Calculated properties

Task: estimate the r²SCAN on HSE06 geometries result for a Ta-for-Hf substitution paired with an Al-for-Hf substitution in monoclinic HfO2 (No. 14) (charge +1, spin 1/2, about C1 symmetry, nucleus: O with 3 Hf at 2.03 to 2.16 Å, 2.76 Å from the atom with the most spin) (remark: a lower, rearranged state exists).
Answer: electric quadrupole interaction constant eQV_zz/h of O-17 1.19 MHz and site spin magnetisation (Voronoi-cell integration) 0.054 electrons

Task: estimate the r²SCAN on HSE06 geometries result for S on O's site in monoclinic ZrO2 (P21/c) (charge +1, spin 1/2, on the O site with 3 Zr at a mean 2.09 Å, about C1 symmetry, nucleus: O with 4 Zr at 2.14 to 2.33 Å, 2.95 Å from the atom with the most spin) (remark: this charge is never the stable one).
Answer: electric quadrupole interaction constant eQV_zz/h of O-17 -0.78 MHz and site spin magnetisation (Voronoi-cell integration) 0.015 electrons